At the r2SCAN level, intermetallic Mg3Y in Pm-3m shows a unit cell dimension a of 4.666 angstrom, a mass density of 2.646 g/cm3 and a nearest-neighbor distance averaged over all atoms of 3.299 angstrom.

At the r2SCAN level, AlB3N4 in P-4m2 (+3% strain applied along the [110] axis) shows an E_strain of 9.437 meV/atom and a σ (uniaxial, tension positive) of 15.21 GPa.

According to rev-vdW-DF2, WRuAg2 in Amm2 has a near-Fermi-level density of states (DOS, window half-width ≈ 0.2 eV) of 0.699 states/eV per atom.

According to MACE-MPA-0 (machine-learned potential), CuAlTe2 in R-3m has a second-order elastic constant C11 of 91.45 GPa, a second-order elastic constant C12 of 44.87 GPa, a second-order elastic constant C13 of 38.63 GPa, a second-order elastic constant C33 of 92.53 GPa and a second-order elastic constant C44 of -1.44 GPa.